We ran SOGGA11 on Ba substituting for Sr (next to 6 P and 8 Pd) in Sr2Pd3P3 (space group Immm, No. 71) (on 1 of 8 sublattice sites) and found that its density of states within about 0.4 eV of the Fermi level is 0.410 states/eV per atom.
When Ge substituting for Si (next to 5 Si, 4 Ta and 1 W) in TaWSi4 (space group C2/m) (1 in 24) is calculated with TM, the density of states within about 0.4 eV of the Fermi level is 0.246 states/eV per atom.
We ran DFT (LDA) on Sc8PdCu2 (space group C2/m, No. 12) and found that its density of states within about 0.4 eV of the Fermi level is 1.059 states/eV per atom.
We ran hybrid DFT (HSE06) on In substituting for Au in A15 V3Au (on 1 of 8 sublattice sites) and found that its density of states within about 0.4 eV of the Fermi level is 0.768 states/eV per atom.
We ran HISS on TbNi2Si2 (space group I4/mmm, No. 139) (remark: doubtful: the run may have ended in a false, metastable or unconverged electronic or spin state) and found that its density of states within about 0.4 eV of the Fermi level is 0.825 states/eV per atom, its spin polarisation near the Fermi level is -55.41 % and its largest spin moment on one atom is 6.155 μB.
We ran EV93 on Li substituting for Ag in PtAgCu2 (space group P4/mmm, No. 123) (on 1 of 8 sublattice sites) and found that its density of states within about 0.4 eV of the Fermi level is 0.406 states/eV per atom.
When MgRhZn (space group I4mm, No. 107) is calculated with v2-sregTM, the density of states within about 0.4 eV of the Fermi level is 0.290 states/eV per atom.
When Ag substituting for Cu in Heusler HfCu2Al (space group Fm-3m) (1 in 16) is calculated with hybrid DFT (HSE06), the density of states within about 0.4 eV of the Fermi level is 0.253 states/eV per atom.
We ran DFT-PBEsol on a neutral C vacancy (site 2 of 4) in Hf6VC7 (space group C2/m) (42-atom cell) and found that its density of states within about 0.4 eV of the Fermi level is 0.233 states/eV per atom.
When Ge substituting for Si (site 1 of 2) in MoSi7C8 (space group I-4m2) (1 in 14) is calculated with DFT (LDA), the density of states within about 0.4 eV of the Fermi level is 0.259 states/eV per atom, the net spin moment of the cell is 0.000 μB and the largest spin moment on one atom is 0.000 μB.
We ran DFT-PBEsol on a neutral Mo vacancy in D022 MoNi3 (space group I4/mmm) (36-atom cell) and found that its density of states within about 0.4 eV of the Fermi level is 0.804 states/eV per atom.
When ordered PtSe1.6Te0.4 (space group P-3m1, No. 164) is calculated with BEEF-vdW, the density of states within about 0.4 eV of the Fermi level is 0.308 states/eV per atom.
We ran hybrid DFT (HSE06) on the neutral Sc self-interstitial in Sc3ZrO (space group Pm-3m, No. 221) (35-atom host supercell) and found that its density of states within about 0.4 eV of the Fermi level is 0.849 states/eV per atom.
When Sc4ZrNi2Bi (space group Fmmm, No. 69) is calculated with r²SCAN+SOC, the density of states within about 0.4 eV of the Fermi level is 0.954 states/eV per atom.
We ran r²SCAN+D3(BJ)-ATM on S substituting for O in La5Si3O (space group Fmmm) (1 in 4) (remark: doubtful: the cells may differ in a second way, such as a distortion that only some of them made, so their differences needn't come from the stated change) and found that its density of states within about 0.4 eV of the Fermi level is 0.745 states/eV per atom.
When Ti3Sn (space group Pm-3m, No. 221) is calculated with rVV10, the density of states within about 0.4 eV of the Fermi level is 1.528 states/eV per atom.